Compound & Symmetry & Method & Magnetic moment per atom [μB/atom] \\
\hline
MgS$_{2}$ & Pa$\bar{3}$, no. 205 & r2SCANh & 0.0 \\